Computed values

With r²SCAN, we obtain for trigonal Sn2TaTi3 [P-3m1, No. 164] an a-axis length of 4.687 Å, a cell length c of 5.713 Å, a mass per unit volume of 8.584 g cm⁻³, an avg. NN distance rNN of 2.783 Å and a shortest interatomic distance of 2.746 Å.
With r2SCAN+rVV10, we obtain for a 2D form of monoclinic Mo2Se6V [Cm, No. 8] (2 monolayers) a density of states within about 0.2 eV of the Fermi energy of 0.141 states/eV per atom, a spin polarisation of the electronic states near the Fermi level of -53.16 % and a maximum site-projected spin moment of 0.965 μ_B.